Calculated properties

1. SrMg2S3 in P-3m1, #164: r2SCAN with spin–orbit coupling E_g (r2SCAN+SOC) 3.00 eV